{"compound": "rock-salt YS", "space_group": "Fm-3m", "system": "r2SCAN structure", "method": "PBEsol + Boltzmann transport with a constant mean free path", "remark": "the same calculation in r2SCAN missed its lab check", "ordinary weak-field Hall coefficient at 295 K (negative if electron-like) [×10⁻¹⁰ m³/C]": -2.09}
{"compound": "IrIn3", "space_group": "Pnma", "system": "r2SCAN structure, axes c < a < b", "method": "LAK + Boltzmann transport with a constant mean free path", "remark": "the same calculation in r2SCAN missed its lab check", "ordinary weak-field Hall coefficient at 295 K (negative if electron-like) (field along a) [×10⁻¹⁰ m³/C]": -0.258, "ordinary weak-field Hall coefficient at 295 K (negative if electron-like) (field along b) [×10⁻¹⁰ m³/C]": 2.23, "ordinary weak-field Hall coefficient at 295 K (negative if electron-like) (field along c) [×10⁻¹⁰ m³/C]": 4.04, "ordinary weak-field Hall coefficient at 295 K (negative if electron-like) (averaged over directions) [×10⁻¹⁰ m³/C]": 2.00}
{"compound": "chromium diphosphide", "space_group": "C2/m", "system": "setting with b shortest and a longest", "method": "r2SCAN + Boltzmann transport with electron-phonon scattering", "remark": "this method missed its lab check on Hall coefficients for a constant mean free path; so anisotropic that a polycrystal's value can lie far from the mean", "ordinary weak-field Hall coefficient at 295 K (negative if electron-like) (averaged over directions) [×10⁻¹⁰ m³/C]": -4.00, "phonon-limited Hall mobility at 295 K (from the means over directions) [cm²/(V s)]": 8.6}
{"compound": "ZrCu2P2", "space_group": "P-3m1", "system": "cell and coordinates from the r²SCAN meta-GGA", "method": "PBEsol + Boltzmann transport with a constant relaxation time", "remark": "the same calculation in r2SCAN missed its lab check on Hall coefficients for a constant mean free path; the mean Hall coefficient's sign depends on the scattering that is assumed", "ordinary weak-field Hall coefficient at 295 K (negative if electron-like) (field along a) [×10⁻¹⁰ m³/C]": -4.87, "ordinary weak-field Hall coefficient at 295 K (negative if electron-like) (field along c) [×10⁻¹⁰ m³/C]": 18.3, "ordinary weak-field Hall coefficient at 295 K (negative if electron-like) (averaged over directions) [×10⁻¹⁰ m³/C]": 2.85}